Calculated properties

We ran optB88-vdW//rev-vdW-DF2 on CH₂CHCHC_ads → CHCHCHC_ads + H_ads on aluminum-terminated theta-phase CuAl₂(001) (remark: the same calculation in rev-vdW-DF2 missed its lab check) and found that its activation barrier from the adsorbed reactant is 1.31 eV.

When the reaction O-H* + Hf(NMe2)4 → O-Hf(NMe2)3* + HNMe2 (Hf(NMe2)4 = tetrakis(dimethylamido)hafnium) at a full inhibitor layer of CF3COOH (bound by CF3COOH + OH* → C2O2F3* + H2O; 3.4 per nm²) on a-SiO₂ with a surface OH coverage of 4.1 per nm² (1.45 nm² cell) is calculated with rev-vdW-DF2//r2SCAN+rVV10 (remark: not checked against measurements; from a constrained structure, not a true saddle; one patch of a glass that a learned potential made; the slab has a lower form), the transition-state energy (relative to the separated reactants) is 0.35 eV and the activation barrier (from the adsorbed state) is 0.72 eV.